First-principles data

According to DFT-PBEsol, MnCo5Ga6 (Cmmm) has a formation energy of -0.28 eV per atom. At the HSE06+D3 level, boron monoselenide (R-3m) shows a calculated band gap of 2.84 eV. At the r2SCAN+D3(BJ) level, PtSSe (R3m) (R3m order with 12% unlike pairs) shows a formation energy of -0.46 eV per atom. According to PET-MAD-S 1.6 (machine-learned potential), MgSrO4 (C2/m) (at 12 GPa) has a volume of 10.9 Å³ per atom.